Task: estimate the r2SCAN result for Mg8Sb (I4/mmm).
Answer: bulk modulus 42 GPa

Q: What does r2SCAN give for CuCN2 (Cmcm)?
A: The bulk modulus is 56 GPa.

Q: What does r2SCAN give for Zn4B6O12Te (I-43m)?
A: The bulk modulus is 190 GPa.

Task: estimate the r2SCAN result for BaAlGeH (P3m1).
Answer: bulk modulus 51 GPa

Task: estimate the r2SCAN result for filled skutterudite PrFe4As12.
Answer: bulk modulus 123 GPa

Q: What does r2SCAN give for Tm2Co3Si5 (C2/c)?
A: The bulk modulus is 155 GPa.

Task: estimate the r2SCAN result for V2Pd3Pt4 (C2/m).
Answer: bulk modulus 220 GPa

Q: What does r2SCAN+rVV10 give for Na2H4TeO6 (C2/c)?
A: The bulk modulus is 44 GPa.